Computed values

ωB97X-D3(BJ) predicts that the gas-phase conversion of Co(CH₂CHCH₂)(CO)₃ to Co(CH₃O)(CO)₃ via protonolysis by CH₃OH with release of CH₃CHCH₂ has a Co–C interatomic distance for the bond that reacts in the first reactant of 1.99 angstrom, a Co–C Mayer bond order in the first reactant (reacting bond) of 1.93, a Hirshfeld stockholder charge of the first reactant's cobalt atom of -0.02 e, a H–O interatomic distance for the bond undergoing reaction in the second reactant of 0.96 angstrom and a MBO of the reacting H–O bond in reactant 2 of 0.98. ωB97X-D3(BJ) predicts that the gas-phase protolysis CoCp(CO)2 + HI → CoI(CO)2 + CpH has a Co–C interatomic distance for the bond that reacts in the first reactant of 2.06 angstrom, a Co–C Mayer bond order in the first reactant (reacting bond) of 2.08, a Hirshfeld stockholder charge of the first reactant's cobalt atom of 0.00 e, a H–I interatomic distance for the bond undergoing reaction in the second reactant of 1.61 angstrom and a MBO of the reacting H–I bond in reactant 2 of 0.99. ωB97X-D3(BJ) predicts that gaseous CoMe2⁺ (triplet, cation of: dimethylcobalt) has a r(Co-C) (center to ligand) of 1.895 angstrom and a C–Co–C angle of 80 deg. ωB97X-D3(BJ) predicts that the product complex for the gas-phase silylation reaction Co(CH₂CHCH₂)(CO)₃ + Si₂H₆ → Co(SiH₃)(CO)₃ + SiH₃CH₂CHCH₂ (2S+1 = 1) has a Co–C distance (bond broken in the reaction) of 2.08 angstrom, a Mayer bond order of the Co–C bond broken in the reaction of 1.16, a length of the Si-Si bond cleaved in the reaction of 4.82 angstrom, a MBO of the breaking Si–Si bond of 0.00, a distance between the Co and Si atoms that become bonded in the reaction of 2.29 angstrom and a Mayer bond order of the Co–Si bond formed in the reaction of 0.81. ωB97X-D3(BJ) gives the transition state of the gas-phase reaction CoCp(CO)2 + SiCl(OSiH3)3 → CoCl(CO)2 + Si(OSiH3)3(cyclo[CHCHCHCHCH]) (triplet path; second reactant: a molecular model of a chloride; surface modeled: silica) a breaking cobalt–carbon bond distance of 2.17 angstrom, a Mayer bond order of the breaking Co–C bond of 1.33, a breaking silicon–chlorine bond distance of 2.60 angstrom, a Mayer bond order of the breaking Si–Cl bond of 0.34, a length of the forming Co–Cl bond of 2.39 angstrom and a Mayer bond order between the bond-forming Co and Cl atoms of 0.53. ωB97X-D3(BJ) gives the product complex for the gas-phase silylation reaction Co(CH₂CHCH₂)(CO)₃ + SiH₂Cl₂ → Co(SiHCl₂)(CO)₃ + CH₃CHCH₂ (2S+1 = 1) a Co–C distance (bond broken in the reaction) of 2.11 angstrom, a Mayer bond order of the Co–C bond broken in the reaction of 1.13, a H–Si distance (bond broken in the reaction) of 4.34 angstrom, a Mayer bond order of the H–Si bond broken in the reaction of 0.00, a distance between the Co and Si atoms that become bonded in the reaction of 2.25 angstrom and a Mayer bond order of the Co–Si bond formed in the reaction of 0.85. ωB97X-D3(BJ) predicts that the transition state for gas-phase ligand exchange between Co(CH₂CHCH₂)(CO)₃ and Al(CH₃)₂Cl to give CoCl(CO)₃ and Al(CH₂CHCH₂)(CH₃)₂ (step 1 of the 2-step path with 2S+1 = 1) has a Co–C distance (bond broken in the reaction) of 2.00 angstrom, a Mayer bond order of the Co–C bond broken in the reaction of 0.88, an Al–Cl distance (bond broken in the reaction) of 2.15 angstrom, a Mayer bond order of the Al–Cl bond broken in the reaction of 1.02, a distance between the Co and Cl atoms that become bonded in the reaction of 3.82 angstrom and a Mayer bond order of the Co–Cl bond formed in the reaction of 0.03.